r²SCAN run on MgV2Rh3 (#123) finished: shear modulus G = 83.0 GPa, tensile modulus = 215 GPa, negative ratio of transverse to axial strain = 0.30, crystallographic density D_x = 8.55 g/cm^3, bulk modulus (K) = 175 GPa, universal anisotropic index = 0.61
r²SCAN run on iron mercury thiocyanate (#82) finished: shear modulus G = 4.4 GPa, tensile modulus = 11.3 GPa, negative ratio of transverse to axial strain = 0.28, crystallographic density D_x = 2.87 g/cm^3, bulk modulus (K) = 6.1 GPa, universal anisotropic index = 3.2